Computed values

formula  space group  method  total energy with respect to the C2/c structure [meV atom⁻¹]
alpha-cristobalite SiO$_{2}$  P4$_{1}$2$_{1}$2  BKS (force field)  103.8